Calculated properties

[GGA-PBE] Sn2Si2CGe3 (space group R3m), under biaxial strain of -3% in the (0001) plane: density of states within about 0.2 eV of the Fermi level = 0.145 states/eV per atom